Calculated properties

[HSE] diamond-cubic germanium (Fd-3m), carbon-phosphorus pair (C_Ge–P_Ge), μ_tot(q = 0) = 1 μB, μ_tot(q = -1) = 0 μB (remark: the pair isn't bound at some charges; such values missed their lab check): Franck–Condon energy EFC in final charge state 0, from the ground-state geometry of initial charge state -1 = 0.13 eV, Huang–Rhys factor S for relaxation in charge state 0 from the geometry of charge state -1 = 6.1, effective phonon energy ħΩ in charge state 0, along the 0/-1 configuration coordinate = 22 meV, Franck–Condon energy EFC in final charge state -1, from the ground-state geometry of initial charge state 0 = 0.13 eV, Huang–Rhys factor S for relaxation in charge state -1 from the geometry of charge state 0 = 5.8, effective phonon energy ħΩ in charge state -1, along the 0/-1 configuration coordinate = 23 meV
[HSE06 on r²SCAN geometries] amorphous In-Zn-O with In:Zn = 1:1, O atom (bonded to 1 In and 3 Zn; 3.08 Å from the defect) at an O vacancy holding one H (charge -1; as H on metal; the missing O was bonded to 1 In and 2 Zn; nearest metals Zn at 1.8 Å, In at 2.4 Å, Zn at 2.4 Å, In at 3.4 Å and Zn at 3.7 Å) (remark: such values missed their lab check; a learned potential made the glass; it may ionize in a larger cell; metals trap two of the electrons, and in HSE06 such forms are almost never as stable as charge +1): nuclear quadrupole coupling constant C_Q of ¹⁷O = -2.58 MHz
[HSE] interstitial C near the interface of nitrided SiO2 on the polar faces of 4H-SiC, 5.4 Å into the 4H-SiC from interface 2, the C face, (000-1), of 4H-SiC against nitrided SiO2, bonded to 1 C + 2 Si at charge +2, bonded to 4 Si at charge -2, Fermi level at the VBM of 4H-SiC, against graphite (remark: one site in one model; the defect moves or rebonds away from this site; its depth differs with its charge; not checked against measurements): defect formation energy E_f for q = -2 = 12.10 eV
[r²SCAN] amorphous In-Ga-Zn oxide (In:Ga:Zn = 2:1:1), In atom (bonded to 5 O; 3.47 Å from the defect) at interstitial H (charge -1; as H on metal; nearest metals In at 1.8 Å, Ga at 1.9 Å, Ga at 2.7 Å, Ga at 3.2 Å and In at 3.2 Å) (remark: not checked against measurements; a learned potential made the glass; the structure isn't a minimum in HSE06; usually not the lowest form at this charge; includes a lasting rearrangement of the glass; without the cell's charged background, about 0.2 eV higher per unit of positive charge; with the core hole its sign may differ): In 1s binding energy shift in the initial-state approximation, relative to the In mean in the pristine film = 0.35 eV, In 1s binding energy shift in the initial-state approximation, relative to the same atom without the defect = -0.05 eV
[rev-vdW-DF2] bare NiAl(110), ordered monolayer of the carboxylic acid C12H25NO2 (R-COOH → RCOO* + ½ H2, R = 11-aminoundecyl), 3.46 molecules per nm², 2 per cell (remark: this kind of calculation missed its lab check; such changes were mostly too negative): ΔΦ = -2.29 eV
[r²SCAN] amorphous In-Ga-O with In:Ga = 1:2, O atom (bonded to 2 In and 1 Ga; 3.79 Å from the defect) at an O vacancy holding one H (charge -1; as H on metal; the missing O was bonded to 2 In and 2 Ga; nearest metals In at 1.8 Å, Ga at 2.0 Å, In at 2.1 Å, Ga at 2.5 Å and Ga at 3.7 Å) (remark: such values missed their lab check; a learned potential made the glass; metals trap two of the electrons, and in HSE06 such forms are almost never as stable as charge +1): nuclear quadrupole coupling constant C_Q of ¹⁷O = 6.06 MHz, asymmetry parameter of the nuclear quadrupole interaction = 0.47
[LC-ωPBE-D3(BJ)/SMD//B3LYP-D4] aqueous Hf(OH)3-OHf(OH)3 + H3PO4 reaction (Hf–O cleavage, HfO2 cluster model), without additional explicit water molecules, etchant 1 mol L⁻¹, route in which the metal binds the incoming group first (remark: this method missed its lab check; includes the metal's uptake of water; the metal may hold too few waters; forms with a further bridge, which can be much lower, were left out): Gibbs free energy of the reactant complex relative to the separated reactants at 25 °C = -25.9 kJ/mol, free energy of intermediate 1 (bond not yet cleaved, new ligand other than water bound to the metal) at 25 °C with respect to the separated reactants = -32.5 kJ/mol, G_rel of intermediate 2 after coordination of a new non-water ligand to the metal and before bond cleavage (25 °C, reference: separated reactants) = -84.7 kJ/mol, free energy of intermediate 3 with respect to the isolated reactants at 25 °C (bond not yet cleaved, metal bearing a new group other than water) = -61.1 kJ/mol, Gibbs energy of the Hf–O bond-forming transition state TS4 referenced to infinitely separated reactants at 25 °C = -49.6 kJ/mol, free energy of the fourth intermediate referenced to the isolated reactants, bond still whole with a new group other than water on the metal, T = 25 °C = -91.6 kJ/mol
[r²SCAN + harmonic transition-state theory] O monovacancy close to the am-SiO2/beta-Ga2O3(-201) heterointerface, 0.9 Å into the β-Ga2O3 from interface 2, total charge +1, reaction: H in the O vacancy → the vacancy + H on a nearby anion (remark: one path at one site in one model; only H's modes are counted; no tunnelling; not checked against measurements): forward H/D kinetic isotope effect at 125 °C = 1.9, forward H/D kinetic isotope effect at 400 °C = 1.6
[DD-PBE0 on HSE06 geometries] 4H-silicon carbide (P6_3mc), complex formed by an arsenic-for-silicon substitution and a vanadium-for-silicon substitution, 4H polytype, charge 0, spin 1, on the hexagonal site of Si and the quasi-cubic site of Si, about Cs symmetry, nucleus: Si with 4 C at 1.84 to 1.90 Å, 3.1 Å from the atom with the most spin, mean of 2 alike (remark: the isotropic part lacks core polarization): A_iso(²⁹Si) = -14.8 MHz, A_dip(²⁹Si) (A∥ = A_iso + 2A_dip) = -0.95 MHz
[TASK] V_O near the a-HfO2/a-SiO2 interface, 0.8 Å deep in a-SiO2, measured from interface 1 (remark: one site in one model; one charge is only metastable; the same calculation in HSE06 missed its lab check): 0/-1 CTL referenced to the VBM of amorphous HfO2 = 6.74 eV
[r²SCAN+rVV10//rev-vdW-DF2] the reaction 1/4 [CuCl]4(g) + SiH(CH3)3(g) → Cu(s) + SiCl(CH3)3(g) + 1/2 H2(g) (remark: this method missed its lab check, putting depositions too far uphill): electronic energy change of the reaction, ΔE = -1.30 eV, Gibbs free energy of reaction at 200 °C and 1 bar partial pressure of each gas = -1.34 eV, Gibbs free energy of reaction at 300 °C and 1 bar partial pressure of each gas = -1.35 eV, Gibbs free energy of reaction at 400 °C and 1 bar partial pressure of each gas = -1.36 eV
[r²SCAN] amorphous Ga-Zn oxide (Ga:Zn = 1:1), O atom (bonded to 2 Ga and 2 Zn; 3.21 Å from the defect) at an O vacancy (charge +2; the missing O was bonded to 1 Ga and 2 Zn; nearest metals Ga at 2.3 Å, Zn at 2.4 Å, Zn at 2.9 Å, Ga at 2.9 Å and Ga at 3.1 Å) (remark: not checked against measurements; a learned potential made the glass; without the cell's charged background, about 0.2 eV higher per unit of positive charge; with the core hole its sign may differ): O 1s binding energy shift in the initial-state approximation, relative to the O mean in the pristine film = 0.81 eV, O 1s binding energy shift in the initial-state approximation, relative to the same atom without the defect = 0.35 eV